Simulation summary

When Ga4AlAs5 (I-4) (+0.5% biaxial strain in the (001) plane) is calculated with DFT-PBEsol, the atomic volume is 23.1 A^3/atom.
We ran MACE-MPA-0 (machine-learned potential) on Ba₂GaNbO₆ (No. 123) and found that its atomic volume is 13.9 A^3/atom.
We ran DFT (LDA) on CeRu2Sb2 (I4/mmm) and found that its atomic volume is 20.5 A^3/atom.
When Li₃ZnSc₈Ni₄ (No. 139) is calculated with PET-OMat-S (machine-learned potential), the atomic volume is 18.2 A^3/atom.
We ran CHGNet 0.3.0 (machine-learned potential) on Ag2Sn2SiGeSe8 (C2) (remark: doubtful: it relaxed to a cell whose proportions differ from the given one's by over 8%) and found that its atomic volume is 28.4 A^3/atom.
We ran r²SCAN+D3(BJ) on SOCl2 (P21/c) (at 4 GPa) and found that its atomic volume is 18.7 A^3/atom.
We ran DFT-PBEsol on CaCoIn (No. 62) and found that its atomic volume is 20.1 A^3/atom.
We ran DFT-PBEsol on KNdO₂ (No. 166) and found that its atomic volume is 16.9 A^3/atom.
We ran DFT-PBEsol on SrCaY4O8 (F-43m) and found that its atomic volume is 15.9 A^3/atom.
We ran PET-OMat-S (machine-learned potential) on Zr₄Fe₇Ge₆ (No. 229) (+4.5% biaxial strain in the (001) plane) and found that its atomic volume is 15.5 A^3/atom.
We ran DFT (r2SCAN) on MgAg₂GeTe₄ (No. 40) and found that its atomic volume is 31.9 A^3/atom.
We ran DFT-PBEsol on Na₄ZnP₂ (No. 166) and found that its atomic volume is 24.7 A^3/atom.